Calculated properties

interstitial O near the interface of monoclinic HfO2(001) on amorphous SiO2, 0.3 Å into the monoclinic HfO2 from interface 2, bonded to 2 O at charge +2, bonded to 2 Hf + 1 Si at charge -2 by HSE06 (remark: one site in one model; the defect moves or rebonds away from this site; its depth differs with its charge; this method missed its lab check; includes rebonding) -> unrelaxed (vertical) level for charge +1→0, measured up from the VBM of monoclinic HfO2 4.03 eV, relaxation energy after the vertical transition from charge +1 to 0 2.11 eV, configuration-coordinate difference ΔQ between the +1 and 0 charge states 16.4 amu^½ Å